GLLB-SC predicts that HfZrO4 (Cmmm) (+1.5% biaxial strain in the (001) plane, other dimensions held) (remark: doubtful) has a m$_e$* of 1.03 m_0.
RPBE+D3 gives ordered In$_{0.125}$Ga$_{0.875}$Se (P3m1, No. 156) a m$_e$* of 0.13 m_0.
PBE+D4 gives KBeN (Cmce, No. 64) a m$_e$* of 0.42 m_0.
GLLB-SC gives Ga2AlN3 (P3m1) (at 16 GPa) a m$_e$* of 0.28 m_0.
GLLB-SC predicts that Y$_3$CF$_5$ (P$\bar{6}$2m, No. 189) (P = 6 GPa) has a m$_e$* of 0.52 m_0.
DFT (PBEsol) gives TaNb2PO10 (P4mm) a m$_e$* of 0.38 m_0.
r2SCAN meta-GGA predicts that Sc5Al3N8 (P3m1) has a m$_e$* of 0.63 m_0.
DFT (PBEsol) gives Mg$_2$LaSbO$_6$ (R$\bar{3}$, No. 148) a m$_e$* of 0.44 m_0.
DFT (PBEsol) gives yttrium tantalate (YTaO$_4$) (P$\bar{4}$m2, No. 115) (P = 1.5 GPa) (remark: doubtful) a m$_e$* of 0.65 m_0.
DFT-LDA gives ordered Ga$_{0.5}$Al$_{0.5}$As$_{0.5}$P$_{0.5}$ (Cm, No. 8) (remark: doubtful: the result may owe much to the strain of another method's geometry) a m$_e$* of 0.13 m_0.
r2SCAN meta-GGA gives ordered Mg$_{0.2}$Zn$_{0.8}$O (R3m, No. 160) (+1% (0001) biaxial strain, out-of-plane dimension fixed) a m$_e$* of 0.22 m_0.
PBE+D3(BJ) predicts that Mg3Cd2Zn3S8 (Cmm2) has a m$_e$* of 0.20 m_0.
DFT (PBEsol) predicts that KH$_2$PO$_3$Te (Cm, No. 8) has a m$_e$* of 0.60 m_0.
DFT (PBE) gives YSc$_2$In$_2$N$_5$ (R$\bar{3}$m, No. 166) a m$_e$* of 0.35 m_0.
DFT (PBEsol) gives Ga2AlNP2 (Imm2) a m$_e$* of 0.11 m_0.
GLLB-SC gives GaAlP2 (R3m) a m$_e$* of 0.33 m_0.